Mo2RuNi [I4/mmm], (100) surface, 3.8 Å film by PBEsol (remark: doubtful) -> electronic density of states near the Fermi level (within about 0.2 eV) 1.021 states/eV per atom
tetragonal Ca4Sb2S [I-42d, #122], neutral Ca(i), 28-site supercell, all Δμ = 0 relative to the elemental phases by r2SCAN -> E_f 3.27 eV
monoclinic Ti7FeIn4N4 [C2/m, #12], small pair separation by rMS-RPBEl -> electronic density of states near the Fermi level (within about 0.4 eV) 0.520 states/eV per atom, spin polarization near the Fermi level -0.23 %, total spin moment per cell 6.478 μ_B, maximum atom-resolved spin moment 2.789 μ_B
La3Ga3Al [P-1], neutral La vacancy (next to 2 Al, 6 Ga and 4 La), 28-atom cell by PBEsol -> electronic density of states near the Fermi level (within about 0.4 eV) 0.648 states/eV per atom